{"compound": "MoReS3Se", "space_group": "P3m1", "method": "r2SCAN meta-GGA", "spin polarisation near the Fermi level [%]": 65.99, "largest spin moment on one atom [μB]": 0.779}